DFT results

[DFT-r2SCAN] SrMgS2O8 [P-3m1]: theoretical Eg (direct) = 6.561 eV